Calculated properties

According to MACE-MPA-0 (machine-learned potential), the (11-20) surface of CoAl [R-3m] (5.4 Å film) has a surface formation energy of 1.78 J/m².